Computed values

* MnCoPtNi [Pmmm]: PET-OMat-S (machine-learned potential) compression modulus 119 GPa
* Ge3Si7 [Imm2], -1.6% biaxial strain in the (001) plane: DFT-PBEsol longest Si–X distance (X = first-shell neighbor) 2.379 angstrom, εzz (z normal to the (001) plane) 1.252 %
* Fe2PtNi [Pmmm], +2.4% uniaxial strain along [010]: EAM (force field) cell volume per atom 11.9 A^3/atom
* ordered Ge0.25Si0.75O2 [P2/m], -1% biaxial strain parallel to (010): DFT-PBEsol longest Ge–X distance (X = first-shell neighbor) 1.902 angstrom, εzz (z normal to the (010) plane) 0.572 %